| crystal | space group | theory | remark | result |
|---|---|---|---|---|
| Ga2Al2N3P | Pm | PET-MAD-S 1.6 (machine-learned potential) | - | bulk modulus B 160 GPa |
| VSn3S8 | P2/m | DFT-LDA | doubtful: it includes the strain energy of another functional's geometry | formation enthalpy -0.6 eV atom⁻¹ |